Calculated properties

At the LAK on r2SCAN geometries level, an O atom (bonded to 4 In; 2.83 Å from the defect) at an O vacancy (charge 0; the missing O was bonded to 3 In and 1 Ga; nearest metals In at 1.8 Å, In at 2.0 Å, Ga at 2.1 Å, In at 2.7 Å and Ga at 3.7 Å) in indium gallium oxide (amorphous, 3 In per 1 Ga) (remark: such values missed their lab check; a learned potential made the glass; it may ionize in a larger cell) shows a quadrupole coupling C_Q of ¹⁷O of 2.61 MHz.
According to DFT-r2SCAN, an O atom (neighbours Ga at 1.84 Å (which has 4 O), Zn at 1.97 Å (4 O), In at 2.08 Å (3 O); 2.93 Å from the defect) at an O vacancy with one H 3.5 Å away (charge -1; as H on metal; the missing O was bonded to 1 In and 3 Zn; the metals nearest to the vacant site are In at 1.6 Å, In at 1.8 Å, Zn at 2.0 Å, Zn at 3.6 Å and In at 3.9 Å) in melt-quenched amorphous InGaZnO$_{4}$ (quench rate 270 K/ps) (remark: such values missed their lab check; a learned potential made the glass; metals trap two of the electrons, and in HSE06 such forms are almost never as stable as charge +1; includes a lasting rearrangement of the glass) has a quadrupole coupling C_Q of ¹⁷O of 5.02 MHz and a field-gradient asymmetry η of 0.53.
According to DFT-r2SCAN, an O atom (bonded to 4 In; 2.96 Å from the defect) at interstitial H (charge +1; as a hydroxyl; nearest metals In at 2.5 Å, Ga at 2.6 Å, Zn at 2.6 Å, In at 2.6 Å and In at 2.7 Å) in amorphous oxide with a metal composition of In:Ga:Zn = 3:1:1 (remark: such values missed their lab check; a learned potential made the glass) has a quadrupole coupling C_Q of ¹⁷O of 2.60 MHz and a field-gradient asymmetry η of 0.84.
At the HSE06 on r2SCAN geometries level, an O atom (bonded to 1 Ga and 3 Zn at 1.84 to 2.15 Å) in amorphous oxide with a metal composition of In:Ga:Zn = 2:1:3 (defect-free, quenched sample 6) (remark: such values missed their lab check; a learned potential made the glass) shows a quadrupole coupling C_Q of ¹⁷O of -3.27 MHz.
According to DFT-r2SCAN, an O atom (bonded to 3 In and 1 Zn; 3.85 Å from the defect) at interstitial H (charge +1; as a hydroxyl; nearest metals Zn at 2.4 Å, Zn at 2.5 Å, Zn at 2.5 Å, In at 2.6 Å and In at 2.7 Å) in amorphous oxide with a metal composition of In:Ga:Zn = 5:1:3 (remark: such values missed their lab check; a learned potential made the glass; the structure isn't a minimum in HSE06; includes a lasting rearrangement of the glass) has a quadrupole coupling C_Q of ¹⁷O of -2.76 MHz and a field-gradient asymmetry η of 0.48.
At the HSE06 on r2SCAN geometries level, an O atom (bonded to 1 In, 1 Ga and 2 Zn at 1.90 to 2.12 Å) in amorphous oxide with a metal composition of In:Ga:Zn = 2:1:2 (defect-free, quenched sample 6) (remark: such values missed their lab check; a learned potential made the glass) shows a quadrupole coupling C_Q of ¹⁷O of 2.27 MHz.
At the HSE06 on r2SCAN geometries level, an O atom (bonded to 1 In and 3 Ga; to 1 In and 2 Ga without the defect; 3.96 Å from the defect) at interstitial H (charge -1; as H on metal; nearest metals Ga at 1.5 Å, Ga at 2.6 Å, Ga at 2.7 Å, In at 2.8 Å and Ga at 3.1 Å) in indium gallium oxide (amorphous, 1 In per 5 Ga) (remark: such values missed their lab check; a learned potential made the glass; usually not the lowest form at this charge; includes a lasting rearrangement of the glass; the sign means little, as η is near 1) shows a quadrupole coupling C_Q of ¹⁷O of 3.12 MHz.
According to DFT-r2SCAN, an O atom (bonded to 1 Ga and 2 Zn; 3.63 Å from the defect) at interstitial H (charge -1; as a hydroxyl; nearest metals Zn at 2.4 Å, Zn at 2.4 Å, In at 2.6 Å, In at 2.7 Å and Ga at 3.1 Å) in amorphous In-Ga-Zn oxide (In:Ga:Zn = 5:1:6) (remark: such values missed their lab check; a learned potential made the glass; it may ionize in a larger cell; metals trap two of the electrons, and in HSE06 such forms are almost never as stable as charge +1) has a quadrupole coupling C_Q of ¹⁷O of 4.34 MHz and a field-gradient asymmetry η of 0.63.
At the DFT-r2SCAN level, an O atom (bonded to 3 In and 1 Ga at 2.00 to 2.20 Å) in indium gallium oxide (amorphous, 2 In per 1 Ga) (defect-free, quenched sample 6) (remark: such values missed their lab check; a learned potential made the glass) shows a quadrupole coupling C_Q of ¹⁷O of -1.76 MHz and a field-gradient asymmetry η of 0.82.
According to LAK on r2SCAN geometries, an O atom (bonded to 4 In; 3.10 Å from the defect) at an O vacancy holding one H (charge +1; as H on metal; the missing O was bonded to 4 In; nearest metals In at 2.0 Å, In at 2.1 Å, In at 2.2 Å, In at 2.9 Å and In at 3.5 Å) in amorphous In$_{2}$O$_{3}$ (a-In$_{2}$O$_{3}$) (remark: such values missed their lab check; a learned potential made the glass) has a quadrupole coupling C_Q of ¹⁷O of 2.88 MHz.
At the LAK on r2SCAN geometries level, an O atom (bonded to 3 Ga; 2.74 Å from the defect) at an O vacancy holding one H (charge +1; as H on metal; the missing O was bonded to 3 Ga; nearest metals Ga at 1.8 Å, Ga at 1.9 Å, Ga at 2.8 Å, Ga at 3.5 Å and Ga at 3.7 Å) in gallium zinc oxide (amorphous, 2 Ga per 1 Zn) (remark: such values missed their lab check; a learned potential made the glass; includes a lasting rearrangement of the glass) shows a quadrupole coupling C_Q of ¹⁷O of 6.02 MHz.
At the LAK on r2SCAN geometries level, an O atom (bonded to 1 In, 2 Ga and 1 Zn; 2.94 Å from the defect) at an O vacancy (charge 0; the missing O was bonded to 1 In and 2 Ga; nearest metals Ga at 1.5 Å, Ga at 1.6 Å, In at 2.3 Å, Zn at 2.9 Å and Zn at 2.9 Å) in amorphous oxide with a metal composition of In:Ga:Zn = 1:2:1 (remark: such values missed their lab check; a learned potential made the glass) shows a quadrupole coupling C_Q of ¹⁷O of 2.99 MHz.